DFT results

r2SCAN+rVV10//rev-vdW-DF2 run on hydrogen loss from adsorbed CH3CH(CH3)OH (CH3CH(CH3)OH* → CH3CH(CH3)O* + H*) on the Ir(111) slab carrying 1.9 preadsorbed C5H4Me groups per nm², A = 1.61 nm² (remark: the same calculation in rev-vdW-DF2 missed its lab check on clean surfaces' barriers) finished: activation barrier from the adsorbed reactant = 0.55 eV